Simulation summary

Formula, System, Method, Remark, "C 1s core-level binding energy (CLBE, from the surface's pre-adsorption vacuum level, aligned to one measured peak) [eV]"
amorphous SiO2 with 4.1 Si-CH3 groups/nm², "C atom (in C2H6Al; bonded to 3 H and Al; one of 2 alike) of reacted AlMe3 (split into C2H6Al (on O) and CH3 (on Si)), θ = 0.69 nm⁻²", HSE06 ΔSCF on r2SCAN+rVV10 geometries, "its lab check passed, but had no case like this; one small patch, and a learned potential made the glass; other products may be lower", 289.00